{"compound": "H₂O adsorbed on the (321) face of molybdenum with an existing adlayer of 1.8 acac/nm²", "system": "1.67 nm² cell, acac: acetylacetonate", "method": "rev-vdW-DF2", "remark": "the layer has a lower arrangement that the search missed", "shortest bond from adsorbate O to surface Mo [Å]": 2.27, "longest O-H bond length within the adsorbate [Å]": 1.01}